Calculated properties

* Zr5Co2Ir (I4/mcm): r²SCAN Vzz(Ir) -6.90 ×10²¹ V/m², η of the EFG at Ir 0.00
* MnMgGeO4 (#74): r²SCAN Néel temperature 60 K, TMF 137 K, Weiss temperature θW -156 K, magnon band width 15 meV, largest spin-wave velocity 6.8 km s⁻¹, magnon velocity (minimum) 1.7 km s⁻¹
* Cu2TiSe3 (C2/m), interstitial H: DD-RSH-CAM (1+/0) charge transition level above the VBM 0.46 eV, (1+/0) charge transition level below the CBM 0.48 eV
* BaAl2O7B2 (#155), boron antisite on the aluminum site: r2SCAN with HSE06 band edges (remark: further charges may be stable) (0/2−) charge transition level above the VBM 6.34 eV, (0/2−) charge transition level below the CBM 0.05 eV